Simulation summary

| formula | space group | functional | density [g/cm³] | mean distance to the nearest neighbour [Å] | lattice constant a [Å] | lattice constant c [Å] | mean distance from the Na site to its 2 nearest neighbours [Å] |
|---|---|---|---|---|---|---|---|
| silver sodium nitride (AgNa2N) | P4/mmm, #123 | PBEsol | 3.000 | 2.207 | 4.807 | 4.020 | 2.404 |